As measured, TiSi2 (Fddd) has a work function of 3.95 eV. The (001) surface plane of C54 TiSi2 (Fddd) (6.4 Å thick) was studied in r²SCAN, where its work function Φ equals 3.8 eV.
Within GGA-PBE, Sb incorporated on the Te sublattice (SbTe) (6-fold site) in a sheet of Bi2Te3 (site fraction 1/21) is found to have a work function Φ of 5.3 eV.
Within GGA-PBE, the (111) surface of L12 Pt3Mn (Pm-3m) (6.8 Å film) is found to have a work function Φ of 5.2 eV.
The (110) surface plane of CrS2 (I-42d) (9.0 Å thick) was studied in GGA-PBE, where its work function Φ equals 5.5 eV.
The (110) surface plane of RuIrCo3 (I4mm) (7.4 Å thick) was studied in r²SCAN (remark: doubtful), where its work function Φ equals 4.8 eV.
The (110) surface plane of Li2PtSb (F-43m) (4.5 Å thick) was studied in GGA-PBE, where its work function Φ equals 3.7 eV.
Within GGA-PBE, the (100) surface plane of SrZrAg2Ga2 (Imm2) (6.4 Å thick) is found to have a work function Φ of 3.3 eV.
The (100) surface of Ta5VC6 (C2/m) (19.8 Å film) was studied in GGA-PBE, where its work function Φ equals 3.7 eV.
Within WC, the (101) surface plane of φ-AgIn2 (I4/mcm) (8.9 Å thick) is found to have a work function Φ of 3.9 eV.
Within LDA, the (010) surface plane of TaNbW2Mo2 (Amm2) (9.0 Å thick) is found to have a work function Φ of 4.9 eV.
Within GGA-PBEsol, the (11-20) surface plane of TaWN2 (P3m1) (9.2 Å thick) is found to have a work function Φ of 3.7 eV.
Within r²SCAN, the (001) surface of W3Ge2Si4 (C2/m) (13.7 Å film) is found to have a work function Φ of 4.3 eV.